Simulation summary

Task: estimate the r²SCAN+D3(BJ) result for the (100) surface of ZrIn2Al [I4/mmm] (6.2 Å film).
Answer: WF 4.28 eV

Q: What does MACE-MPA-0 (machine-learned potential) give for a neutral missing Pd atom (VPd) in FePd2Ni5 [I4/mmm, No. 139] (32-atom supercell, referenced to the pure elements)?
A: The energy of formation is 1.24 eV.

Q: What does LDA give for a neutral N interstitial in Co2NiAl3 [P4/mmm] (24-atom cell)?
A: The density of states within about 0.4 eV of the Fermi energy is 0.477 states/eV per atom.

Q: What does r²SCAN+rVV10 give for a (110) slab of Ti4NiZn [P4/mmm, No. 123] (slab thickness = 6.3 Å)?
A: The density of states within about 0.2 eV of the Fermi energy is 0.766 states/eV per atom, the spin polarization ratio near the Fermi energy is 24.70 % and the largest atomic spin magnetic moment is 1.154 μ_B.

Q: What does optB88-vdW give for Cd3ZnTe2Se2 [C2, No. 5]?
A: The harmonic mean of the directional hole effective masses is 0.149 m0.

Task: estimate the r2SCAN result for Nb-site Mo (MoNb) in Nb3S4 [P6_3/m, No. 176] (1 in every 12 substituted).
Answer: a-axis lattice constant 9.675 angstrom, c 3.368 angstrom, doped-site bond distance d_avg, averaged over the 8 nearest neighbours 2.580 angstrom and change in average atomic volume -0.334 %

Q: What does HSE06 give for Zr substituting for La (site 1 of 2) in LaZnSn [P63/mmc] (1 in 12)?
A: The density of states within about 0.4 eV of the Fermi energy is 0.253 states/eV per atom.

Q: What does HSE06 give for Ta-site Ti (TiTa) in TaNbMnB4 [Imm2, No. 44] (1 in every 5 substituted)?
A: The density of states within about 0.4 eV of the Fermi energy is 0.177 states/eV per atom, the spin polarization ratio near the Fermi energy is -0.72 %, the net magnetic moment of the simulation cell (spin only) is 13.75 μ_B and the largest atomic spin magnetic moment is 3.153 μ_B.

Q: What does HSE06 give for Ga-site Al (AlGa) in chalcopyrite silver gallium diselenide (1 in every 10 substituted) (remark: doubtful: it includes the strain energy of another functional's geometry)?
A: The energy of substitution is -0.76 eV.

Task: estimate the r²SCAN+SOC result for CuSn2 [Fm-3m, No. 225].
Answer: E_form 0.10 eV/atom

Q: What does N12 give for a neutral missing Bi atom (VBi) in Sc5Bi4Te [I4/m, No. 87] (30-atom supercell, referenced to the pure elements) (remark: doubtful: it includes the strain energy of another functional's geometry)?
A: The energy of formation is 2.84 eV.

Task: estimate the PBEsol result for a (001) slab of AgGaOS [P2_1/c, No. 14] (slab thickness = 8.7 Å).
Answer: calculated direct gap E_g,dir 1.810 eV

Task: estimate the PBEsol result for a substitutional Gd atom (Gd(V)) in vanadium metal [Im-3m, No. 229] (1 in every 32 substituted).
Answer: a-axis lattice constant 2.982 angstrom, doped-site bond distance d_avg, averaged over the 8 nearest neighbours 2.703 angstrom and change in average atomic volume 2.372 %

Q: What does r2SCAN give for InSb2O4Br [P4/mmm, No. 123]?
A: The a-axis lattice constant is 3.735 angstrom and the c is 9.077 angstrom.

Q: What does r2SCAN give for LiZnSc4Ni2 [P4/mmm]?
A: The a-axis lattice constant is 3.222 angstrom, the c is 6.698 angstrom, the density ρ is 4.411 g/cm³, the average nearest-neighbour interatomic distance is 2.786 angstrom, the average distance from Li to its 12 nearest neighbors is 3.020 angstrom and the average distance from Zn to its 12 nearest neighbors is 3.020 angstrom.

Q: What does PBEsol give for a neutral Rh vacancy (12-fold site) in ZrRh5P [P4/mmm] (28-atom cell)?
A: The density of states within about 0.4 eV of the Fermi energy is 0.810 states/eV per atom.